Calculated properties

InGaZnO4 in a low-density amorphous state at 5.53 g/cm³, In atom (bonded to 5 O; 2.99 Å from the defect) at interstitial H (charge +1; as a hydroxyl; nearest metals In at 2.6 Å, Ga at 2.6 Å, In at 3.0 Å, Ga at 3.0 Å and Zn at 3.5 Å); LAK on r²SCAN geometries (remark: such values missed their lab check, which had only other elements; a learned potential made the glass; includes a lasting rearrangement of the glass); quadrupole coupling constant C_Q of ¹¹⁵In -259 MHz